Computed values

Q: What does r2SCAN+rVV10 give for the cubic Ta(110)/rhombohedral CaSnO3(10-14) interface (remark: this method failed a lab check: work of separation)?
A: The ideal work of separation is 3.15 J/m².